Crystal & System & Method & Remark & Activation barrier from the adsorbed reactant [eV] \\
\hline
reaction Ni(iPr-dad)2* → Ni(CH3CH(CH3)NCHCHNC(CH3)CH3)(iPr-dad)* + H* on Al/Ni-terminated NiAl(110) precovered with 8.5 H per nm² & 1.64 nm² cell, iPr-dad: 1,4-diisopropyl-1,4-diazabutadiene & RPBE//rev-vdW-DF2 & the reactant is unbound in this method, so this means little & 1.60 \\